Sm$_2$Zn$_6$Ge$_3$(10-10) [P-62m], top layer half a plane of Zn$_2$Ge, then Zn
functional: r2SCAN
isotropic surface stress f (tensile positive): 1.3 N/m

Fe2TiO5 [C2/c]
functional: r²SCAN+U
energy above the convex hull: 32 meV/atom
density: 4.74 g/cm^3
experiment: density 4.81 g/cm³ (monoclinic, V3O5 type, single crystal, directly measured density, not X-ray)

In3GaP4 [P-43m], P vacancy, in the growth that favours it most
functional: r²SCAN with HSE06 band edges
remark: further charges may be stable
energy of formation for net charge -3 with the electron chemical potential at the VBM: 7.06 eV

scheelite-type ThGeO$_4$(110), top layer 2 O, then ThGe, from the bulk band edges
functional: r2SCAN
IP: 7.18 eV

InTe [R3m], tellurium-site vacancy ($\mathrm{V_{Te}}$), site 3a at 0 0 0.49, in the growth that favours it most
functional: r²SCAN+rVV10 with HSE06 band edges
remark: further charges may be stable
ΔH$_f$ (E$_F$ = E$_{VBM}$ + E$_g$/2): 1.44 eV

bromellite (BeO), vacancy-vacancy pair ($\mathrm{V_{Be}}$–$\mathrm{V_{O}}$)
functional: HSE06
remark: v_Be–v_O(-4) is lower with its parts further apart; v_Be–v_O(-4) may not be converged; some electrons of v_O(-4) may be the host's own; v_O(-4) has rearranged away from the named sites; v_O(-4) may not be converged; the host may rearrange around v_O(-4)
complex binding energy (positive means attraction) for Fermi level at the conduction band minimum: -3.20 eV

BaNpO$_2$(PO$_4$)·H$_2$O(011) [P2$_1$/c], top layer H (out of OH), then O (out of OH), NpO$_2$ (out of NpO$_2$H), O, H (out of NpO$_2$H), H, H (out of OH), O (out of OH) and P
functional: r2SCAN
magnetic moment within the atomic spheres of the uppermost Np atoms: 1.52 Bohr magnetons

Lu2Ti2O7 [C2/m], (001) surface, ending in half a plane of O over Ti, from the bulk band edges
functional: r2SCAN
E$_{vac}$ − E$_{CBM}$: 3.45 eV

ferroelectric orthorhombic HfO$_2$, lutetium incorporated on the hafnium sublattice ($\mathrm{Lu_{Hf}}$)
functional: HSE06
remark: the host may rearrange around Lu_Hf(+1)
spin magnetic moment in the +1 charge state: 2 Bohr magnetons

ZnBe3Te4 [P-43m], Zn on Te's site
functional: DD-RSH-CAM
(2+/+) charge transition level above the VBM: 0.81 eV
(2+/+) charge transition level below the CBM: 2.20 eV
(+/0) charge transition level above the VBM: 1.46 eV
(+/0) charge transition level below the CBM: 1.54 eV
(0/-) charge transition level above the VBM: 1.76 eV
(0/-) charge transition level below the CBM: 1.25 eV

CoCu$_2$Al$_7$ [P4/mnc], dilute Ru impurity
functional: r2SCAN
remark: it replaces Co; with a chemical potential of -1.28 eV for the replaced atom
enthalpy of solution from the pure element: -2.16 eV

Y5MgCu4 [P4/mmm], (101) surface, ending in half a plane of YMg over Y
functional: r2SCAN
isotropic surface stress f (tensile positive): 0.7 N/m